Formula & System & Method & Remark & Result \\
\hline
m-ZrO$_2$ ($\bar{1}$01) slab in vacuum (P21/c, 5 cation layers) & bare surfaces & HSE06 on r2SCAN+rVV10 geometries & not checked against measurements; the k-mesh can miss a band edge & ionization energy averaged over both surfaces 7.36 eV; χ (mean of both faces) 2.03 eV; theoretical band gap (counting any surface states) 5.33 eV \\
a free-standing (111) film of 2 cation layers cut from polar orthorhombic (Pca21) Hf0.5Zr0.5O2 & polar axis c, Hf and Zr in alternate planes, in-plane lattice relaxed, with areas as cut, bare, faces named by its polarization as cut & r2SCAN+rVV10 & not checked against measurements; the film left that phase as it relaxed, and what it became depends on the search; the k-mesh can miss a band edge & ionization energy at the positive polar face 7.42 eV; IP (P⁻ surface) 7.82 eV; electron affinity χ of the positively poled surface 2.70 eV; depth of the conduction band minimum below the vacuum level of the negative polar face 3.09 eV; theoretical band gap (counting any surface states) 4.73 eV \\
vacuum-separated HfO$_2$ (011) slab containing 6 cation planes and constructed from the non-centrosymmetric orthorhombic structure (space group Pca2_1) & polar along c, both faces bare & r2SCAN+rVV10 & the same calculation in HSE06 missed its lab check; it may have no barrier to the lower form; only metastable; the k-mesh can miss a band edge & ionisation energy from the bulk band edge (polarisation's positive face) 6.02 eV; bulk-based ionization potential (IP) of the negative polar face 7.33 eV \\
freestanding anatase (I41/amd) TiO$_2$ (001) slab with 3 cation layers & bare surfaces & r2SCAN+rVV10 & the same calculation in HSE06 missed its lab check; the k-mesh can miss a band edge & ionization energy (IE) from the bulk VBM to the mean vacuum level of the two faces 7.28 eV \\